Calculated properties

According to DFT-HSE06, InGaAl4P2Sb4 [Cm] has a longitudinal sound velocity vl (polycrystalline) of 5.040 km/s, a polycrystalline transverse sound velocity of 2.882 km/s and a Debye temperature derived from elastic moduli of 318.2 K.
According to PET-OMat-S (machine-learned potential), TiRuFeGe [F-43m] has a longitudinal sound velocity vl (polycrystalline) of 6.458 km/s, a polycrystalline transverse sound velocity of 3.565 km/s and a Debye temperature derived from elastic moduli of 500.6 K.